Computed values

formula & space group & theory & remark & result \\
\hline
monoclinic Pb2 S3 Se1 Sn2 & Cm, no. 8 & LDA & doubtful: it includes the strain energy of another functional's geometry & formation energy from the elements -0.5 eV/atom \\
Ca2MgAsSb & Cmc21 & HSE06 & - & theoretical lowest direct bandgap 1.799 eV \\